Computed values

Crystal  Space group  System  Functional  Remark  Result
CsAgBr2Cl  I4/mmm  neutral Br-on-Ag antisite (4-fold site), 30-atom cell, from the pure elements  DFT-LDA  doubtful: it includes the strain energy of another functional's geometry  formation energy E_f 0.17 eV
Co4AlSi3Ge4  I-42m  -  GGA-PBEsol  -  mean density of states in a window of roughly ±0.4 eV centred on EF 0.537 states/eV per atom; formation energy referenced to the P4/nmm phases of CoSiGe and CoAlGe -3.957 meV atom⁻¹
Ta15W  Pm-3m  Nb replacing Ta (site 1 of 4), 1 in 30  HSE  -  energy of substitution 0.04 eV
Sc4SbTeSeS  P2/m  -  LAK  doubtful: it includes the strain energy of another functional's geometry  E_f -1.38 eV/atom